DFT results

| Formula | Symmetry | Theory | Average nearest-neighbor distance around N (CN = 3) [Å] | Average nearest-neighbor distance around P (CN = 3) [Å] |
|---|---|---|---|---|
| Si4PN3 | C2/m | HSE06 hybrid DFT | 1.786 | 2.103 |